Computed values

## trigonal Se (space group P3221), -3.6% biaxial strain in the (10-10) plane, other dimensions held
PBE+D3(BJ) results
E(ε) − E(0): 21.61 meV/atom
avg. in-plane stress (+ = tension): -4.255 GPa

## TiZrS4 (space group P-3m1), -1.2% biaxial strain in the (0001) plane
CHGNet 0.3.0+D3(BJ) (machine-learned potential) results
E(ε) − E(0): 1.456 meV/atom
avg. in-plane stress (+ = tension): -1.058 GPa

## AlGeO₈SiTa (space group I4̄m2, #119), +1% biaxial strain in the (001) plane
DFT (r2SCAN) results
E(ε) − E(0): 2.594 meV/atom
avg. in-plane stress (+ = tension): 4.441 GPa

## CoNi₄Si₁₀ (space group I4/mmm, #139), +1% biaxial strain in the (001) plane
PET-OMat-S (machine-learned potential) results
E(ε) − E(0): 1.189 meV/atom
avg. in-plane stress (+ = tension): 1.462 GPa

## S₂W (space group P6₃/mmc, #194), +1% uniaxial strain along [11-20]
PBE0 results
remark: doubtful: it includes the strain energy of another functional's geometry
E(ε) − E(0): 1.887 meV/atom

## InGaSe2 (space group P-6m2), +1.6% biaxial strain in the (0001) plane, other dimensions held
PBE+D3(BJ) results
E(ε) − E(0): 3.774 meV/atom
avg. in-plane stress (+ = tension): 1.441 GPa

## W3S5Se, sheet, +2.25% uniaxial strain along a shortest lattice vector, other dimensions held
Stillinger-Weber (force field) results
E(ε) − E(0): 5.595 meV/atom
σ2D (uniaxial, tensile positive): 2.718 N/m

## NbV (space group Cmmm), +1.2% biaxial strain in the (010) plane
DFT (PBEsol) results
remark: doubtful: the smearing may have much effect on the result
E(ε) − E(0): 3.586 meV/atom

## clinopyroxene CaCoO₆Si₂, +2% uniaxial strain along [010]
rigid-ion Morse (force field) results
E(ε) − E(0): 1.768 meV/atom
axial stress under uniaxial loading (tensile positive): 2.489 GPa

## O₅PW (space group Pnma, #62), +2% uniaxial strain along [010]
DFT (PBEsol) results
E(ε) − E(0): 2.530 meV/atom
axial stress under uniaxial loading (tensile positive): 3.080 GPa

## GeSc₂Se₂Te₂ (space group I4̄m2, #119), +1.5% uniaxial strain along [100]
DFT (PBE) results
E(ε) − E(0): 1.901 meV/atom
axial stress under uniaxial loading (tensile positive): 1.652 GPa

## cubic BaO₃Ti (space group Pm3̄m, #221), -3.6% uniaxial strain along [110]
rigid-ion Morse (force field) results
E(ε) − E(0): 13.20 meV/atom
axial stress under uniaxial loading (tensile positive): -9.425 GPa

## monoclinic O₃W (space group P2₁/c, #14), +1.2% shear strain between [010] and [100]
PET-OMAD-S (machine-learned potential) results
remark: doubtful: the cells may differ in a second way, such as a distortion that only some of them made, so their differences needn't come from the stated change
E(ε) − E(0): 2.314 meV/atom
τ: 0.864 GPa

## Nb₂SeTe₃, 2D form, -0.8% uniaxial strain along a shortest lattice vector
PET-OMAD-S (machine-learned potential) results
E(ε) − E(0): 0.157 meV/atom
σ2D (uniaxial, tensile positive): -0.238 N/m

## Cl₂P₂TiZr, 2D form, +0.5% biaxial strain in its plane
DFT (PBEsol) results
E(ε) − E(0): 0.443 meV/atom
average in-plane stress (tensile positive): 0.627 N/m

## CuAlTe2 (space group P3m1), -3% biaxial strain in the (0001) plane
DFT (PBEsol) results
E(ε) − E(0): 17.70 meV/atom
avg. in-plane stress (+ = tension): -3.555 GPa

## CdHg₂Te₅Zn₂ (space group Imm2, #44), +2.25% uniaxial strain along [100]
DFT (PBE) results
E(ε) − E(0): 2.186 meV/atom
axial stress under uniaxial loading (tensile positive): 0.935 GPa

## AsCd₂Cl (space group P3m1, #156), +2% uniaxial strain along [0001], other dimensions held
PW91 results
E(ε) − E(0): 0.992 meV/atom
axial stress under uniaxial loading (tensile positive): 0.505 GPa

## Ba₂O₉SrTi₃ (space group P4mm, #99), +1.5% biaxial strain in the (100) plane
DFT (PBEsol) results
E(ε) − E(0): 3.970 meV/atom
avg. in-plane stress (+ = tension): 3.391 GPa

## GaInN₂ (space group P3m1, #156), +1% biaxial strain in the (0001) plane
GFN1-xTB (tight binding) results
E(ε) − E(0): 1.528 meV/atom
avg. in-plane stress (+ = tension): 1.579 GPa

## hcp Ti, -0.8% biaxial strain in the (10-10) plane
MEAM (force field) results
E(ε) − E(0): 1.308 meV/atom
avg. in-plane stress (+ = tension): -1.501 GPa

## AlGaP₂ (space group P4̄m2, #115), -1.5% uniaxial strain along [100]
DFT (PBEsol) results
E(ε) − E(0): 2.026 meV/atom
axial stress under uniaxial loading (tensile positive): -2.047 GPa

## Ag₃In₃Mg₂ (space group P6̄m2, #187), -2.4% biaxial strain in the (0001) plane
PET-OMat-S (machine-learned potential) results
E(ε) − E(0): 4.099 meV/atom
avg. in-plane stress (+ = tension): -1.421 GPa

## Ga3AlP4 (space group P3m1), +2% uniaxial strain along [0001]
MACE-MPA-0 (machine-learned potential) results
E(ε) − E(0): 4.295 meV/atom
axial stress under uniaxial loading (tensile positive): 3.248 GPa